Calculated properties

* ordered Sn<sub>1.5</sub>Ge<sub>0.5</sub>SiN<sub>4</sub> (Pm, monoclinic), +2% (100) biaxial strain: LDA CBM effective mass 0.24 mₑ
* ordered Si<sub>0.5</sub>Ge<sub>2.5</sub>N<sub>4</sub> (Pm, monoclinic): TPSS CBM effective mass 0.27 mₑ
* ordered Hf<sub>0.5</sub>Zr<sub>0.5</sub>S<sub>1.5</sub>Se<sub>0.5</sub> (P3m1, trigonal), +1% strain applied along the [0001] axis: LDA (remark: doubtful: the gap is so narrow that the bands may be inverted) CBM effective mass 0.47 mₑ
* LaScTa2Se8 (Cm): r²SCAN (remark: doubtful) CBM effective mass 0.63 mₑ
* BiSeBr (Pnma, orthorhombic), at the lattice parameters of BiSBr: r2SCAN+D4 CBM effective mass 0.32 mₑ
* GeWO5 (Pm): r²SCAN CBM effective mass 0.70 mₑ
* Hf2ZrTiO8 (P-4m2), at 6 GPa: PBE (remark: doubtful: the differences between the cells may be largely numerical noise or rounding) CBM effective mass 1.30 mₑ
* ordered Sr<sub>0.5</sub>Ca<sub>0.5</sub>TiO<sub>3</sub> (I-42m, tetragonal), [100], [001] shear strain component = +4.5%: PBEsol+U CBM effective mass 0.97 mₑ
* YScTa<sub>2</sub>O<sub>8</sub> (I-4, tetragonal): PBE CBM effective mass 2.80 mₑ
* gamma-TaNO, +1.6% [100] uniaxial strain, lateral dimensions fixed: PBEsol (remark: doubtful) CBM effective mass 0.83 mₑ
* Na<sub>2</sub>BiSbO<sub>4</sub> (P1, triclinic): RPBE+D3 CBM effective mass 0.47 mₑ
* Li<sub>2</sub>CaGeO<sub>4</sub> (I-42m, tetragonal): PBE CBM effective mass 0.47 mₑ
* AgTlS (Pnma, orthorhombic): PBEsol (remark: doubtful: the gap is so narrow that the bands may be inverted) CBM effective mass 0.29 mₑ
* ordered Hf<sub>0.25</sub>Ti<sub>0.75</sub>O<sub>2</sub> (C2/m, monoclinic), -1.6% strain applied along the [001] axis: GFN1-xTB (tight binding) (remark: doubtful) CBM effective mass 1.30 mₑ
* LiZnSb (P63mc), +2.4% uniaxial strain along [010]: GLLB-SC (remark: doubtful) CBM effective mass 0.32 mₑ
* NaLiMg2F6 (Amm2), at 10 GPa: PBEsol CBM effective mass 0.58 mₑ
* AgTaO<sub>3</sub> (Pm-3m, cubic), (001)-plane biaxial strain: +4.5%, cell clamped out of plane: PBEsol CBM effective mass 0.32 mₑ
* GaBN<sub>2</sub> (P-6m2, hexagonal): r2SCAN+rVV10 CBM effective mass 0.60 mₑ
* Cd3SSeTe (Cc): PBEsol CBM effective mass 0.06 mₑ
* ordered Ta<sub>1.5</sub>Nb<sub>0.5</sub>O<sub>5</sub> (Pm, monoclinic), +0.8% (001) biaxial strain: LDA CBM effective mass 0.58 mₑ
* ordered W<sub>0.25</sub>Mo<sub>0.75</sub>Se<sub>0.25</sub>Te<sub>1.75</sub> (P3m1, trigonal): r2SCAN+rVV10 (remark: doubtful) CBM effective mass 0.49 mₑ
* SnGe<sub>6</sub>SeTe<sub>6</sub> (Cm, monoclinic), +1.5% strain applied along the [100] axis: PBEsol CBM effective mass 0.26 mₑ
* AlB<sub>3</sub>N<sub>4</sub> (P-4m2, tetragonal): GFN1-xTB (tight binding) CBM effective mass 1.90 mₑ
* La2LuAlO6 (C2/m), -0.8% uniaxial strain along [001]: TPSS CBM effective mass 0.96 mₑ
* PbAl2HfO6 (P4/mmm): LAK CBM effective mass 0.58 mₑ
* In<sub>2</sub>Ge<sub>2</sub>O<sub>5</sub> (P-3m1, trigonal): r²SCAN CBM effective mass 0.20 mₑ
* ordered Hf<sub>0.5</sub>Zr<sub>0.5</sub>Se<sub>2</sub>, 2D form, uniaxial strain ε<sub>xx</sub> = +1.5%, x ∥ shortest lattice vector: LDA (remark: doubtful) CBM effective mass 0.29 mₑ
* YScInN<sub>3</sub> (C2/m, monoclinic): GLLB-SC (remark: doubtful) CBM effective mass 0.51 mₑ
* Cu5Cl4Br (I4/mmm): GFN1-xTB (tight binding) CBM effective mass 0.28 mₑ
* ordered Cd<sub>0.5</sub>Mg<sub>0.5</sub>S<sub>0.5</sub>Se<sub>0.5</sub> (P3m1, trigonal), +1.5% (11-20) biaxial strain: rSCAN CBM effective mass 0.19 mₑ
* rhombohedral MoS<sub>2</sub>, -0.5% (0001) biaxial strain: PBE CBM effective mass 0.59 mₑ; vs experiment: MoS2 (P63/mmc): electron mass 0.85 m_e (approximate, electron-doped surface layer, density of order 1e13 cm-2, ARPES)
* Sc<sub>2</sub>S<sub>2</sub>Se (P-3m1, trigonal): LDA (remark: doubtful) CBM effective mass 1.33 mₑ